Simulation summary

Ni4PdAg3 (Fmmm); MACE-MPA-0 (machine-learned potential); Hill shear modulus: 52.63 GPa; Hill Young's modulus EH: 138.5 GPa; frequency of the highest optical mode at Γ in the computed cell: 218.2 cm-1; energy of mixing ΔE_mix (reference states: Pd5Ag3 and Ni5Ag3, both in space group Fmmm): 18.20 meV per atom; Hill-averaged Poisson ratio: 0.316; isotropic aggregate VP: 4.470 km/s
Ag7Al3 (P-1); PET-MAD-S 1.6 (machine-learned potential); incompressibility: 88 GPa
KLi2AsBr6 (11-20) (R-3), 10.0-Å-thick slab; GGA-PBEsol; E_vac − E_CBM: 4.13 eV
Mg2ScSn3 (Cmmm), (010) surface, 7.1 Å film; r2SCAN+D3(BJ)-ATM; surface energy σ: 0.57 J/m²
GdPd2GaSi2 (Cmmm); GGA-PBEsol; mean separation ⟨d⟩ between silicon and its 8 closest neighbors: 2.578 Å
K3BP2 (C2/c), P-site Se (Se_{P}), on 1 of 8 sublattice sites; HSEsol; computed maximum gap around the Fermi energy: 1.145 eV; computed energy gap between occupied and unoccupied states: 0.851 eV; total magnetic moment per cell: 1 μ_B; largest on-site spin moment: 0.210 μ_B
Mn2FeB2 (P4/mbm), (101) surface, 7.7 Å film; r²SCAN (remark: doubtful); surface energy σ: 3.01 J/m²
CdHg4STe4 (Imm2), (100) surface, 9.0 Å film; GAM; ionization energy: 5.07 eV
Zr6PtPd (Pm-3); r²SCAN; lattice constant a: 5.458 Å
KOsOBr4 (C2/m); vdW-DF-cx (remark: doubtful); formation energy from the elements: -1.15 eV per atom
MgLa5Sc2 (I4mm); HSE12; electronic density of states near the Fermi level (within about 0.4 eV): 0.872 states/eV per atom
Hf2CN (R3m), neutral vacant N site (Va_{N}), 28-atom host supercell; GGA-PBEsol; electronic density of states near the Fermi level (within about 0.4 eV): 0.400 states/eV per atom
Li4Cd2Si2SeS5Te2 (P1); GGA-PBEsol; orientationally averaged effective hole mass (harmonic average): 0.930 m₀; energy of mixing ΔE_mix (reference states: Li2CdSiSe3Te and Li2CdSiS3Te, both in space group Cm): -0.868 meV per atom
orthorhombic Cr2B (010), 5.5-Å-thick slab; GGA-PBEsol; work function φ: 4.13 eV; vs expt.: Cr2B (Fddd): work function 2.46 eV (extrapolated to 0 K from linear high-temperature dependence)
MgScZnIn (110) (F-43m), 21.6-Å-thick slab; HSE (remark: doubtful: it includes the strain energy of another functional's geometry); surface energy σ: 0.88 J/m²
LiNbO3-type ZnTiO3 (R3c), Zn-site C (C_{Zn}), on 1 of 8 sublattice sites; GGA-PBEsol; computed energy gap between occupied and unoccupied states: 0.000 eV
Ga5PNAs2Sb (Cm); OFR2; electronic density of states near the Fermi level (within about 0.4 eV): 0.063 states/eV per atom
NbNi8 (100) (I4/mmm), 3.7-Å-thick slab; HSE; computed energy band gap: 0.00 eV
Ti4TaAl5 (110) (P4/mmm), 4.0-Å-thick slab; MACE-MPA-0 (machine-learned potential); surface energy σ: 1.63 J/m²
Hf5CN4 (I4/mmm), neutral vacant Hf site (Va_{Hf}) (next to 4 C and 2 N), relative to the pure elements, supercell of 50 atoms; PET-OMat-S (machine-learned potential); E_f: 4.78 eV
B8 MgTe, Te-site As (As_{Te}), on 1 of 24 sublattice sites; PET-OMAD-S+D3(BJ) (machine-learned potential); substitutional energy: 1.24 eV
Ir13AuRh2 (Pmma), middle impurity pair; PET-MAD-S 1.6 (machine-learned potential); pair interaction energy (negative = attractive): 0.051 eV
rhombohedral perovskite LaGaO3, Ga-site Hg (Hg_{Ga}), on 1 of 6 sublattice sites; r2SCAN+D3(BJ)-ATM; total magnetic moment per cell: 1 μ_B; largest on-site spin moment: 0.225 μ_B
tetrataenite (NiFe), Ni-site Re (Re_{Ni}), 6.25% Re-doped; GGA-PBEsol (remark: doubtful); electronic density of states near the Fermi level (within about 0.4 eV): 0.895 states/eV per atom; electron spin polarization in an energy window around EF: -17.78 %; total magnetic moment per cell: 47 μ_B; largest on-site spin moment: 2.534 μ_B